Simulation summary

Calculations on monoclinic KLi2Be3P3 (space group P2_1/m) with r2SCAN+rVV10 yield a net spin moment of 0.00 μ_B/atom.
With DFT (r2SCAN), we obtain for trigonal Na3LaAs2 (space group P-3m1) a net spin moment of 0.00 μ_B/atom.
With DFT (r2SCAN), we obtain for CsMoF4 (space group P-62m) a net spin moment of 0.00 μ_B/atom.
With DFT (r2SCAN), we obtain for orthorhombic CsLi2BS3 (space group Pmmn) a net spin moment of 0.00 μ_B/atom.
With DFT-PBE, we obtain for orthorhombic yttrium nickelate (space group Pnma) a net spin moment of 0.00 μ_B/atom.
Calculations on U2O3Cl4 (space group P2/m) with r2SCAN+rVV10 yield a net spin moment of 0.00 μ_B/atom.
Calculations on CsPd3Pb5 (space group P6/mmm) with DFT (r2SCAN) yield a net spin moment of 0.00 μ_B/atom.
Calculations on tetragonal HfHg2 (space group I4/mmm) with DFT (r2SCAN) yield a net spin moment of 0.00 μ_B/atom.